First-principles data

r2SCAN+rVV10 predicts that a top Y atom (originally bonded to 8 F) carrying 2 C2H5 (the surface has 2 F fewer) on YF3(010) (1.66 nm² cell) has an Y Bader charge of 2.32 e, a total Bader charge of the ligands of -1.27 e, an outward displacement of the Y atom of 0.01 angstrom, a length of the shortest bond between Y and a surface atom of 2.24 angstrom and a remaining surface coordination of the Y atom, ligands excluded of 6. r2SCAN+rVV10 predicts that a top Y atom (originally bonded to 5 O) carrying 3 acac (the surface has 3 H on its O atoms) on clean Y2O3(111) surface of the bixbyite phase (in-plane supercell area: 1.94 nm2) (remark: a state may be metastable) has an Y Bader charge of 2.24 e, a total Bader charge of the ligands of -2.59 e, an outward displacement of the Y atom of 0.15 angstrom, a length of the shortest bond between Y and a surface atom of 2.10 angstrom and a remaining surface coordination of the Y atom, ligands excluded of 4.